aqueous Zn(OH)(H2O)2-TeH + H3PO4 reaction (Zn–Te cleavage, ZnTe cluster model), pathway with the entering group first bound to the metal, at 1 M etchant with 3 more explicit waters
functional: r2SCAN-D4/SMD//B3LYP-D4
remark: this method missed its lab check; the metal has fewer neighbors than in many solids, so may react far more easily than its film; the metal may hold too few waters; ωB97M-V's barriers on metals are below measured ones
effective activation Gibbs energy at 25 °C (maximum rise above the lowest preceding minimum, reactants included): 46.0 kJ mol⁻¹
log10 of the Eyring rate constant per bond (s⁻¹) at 25 °C and 1 M etchant: 4.7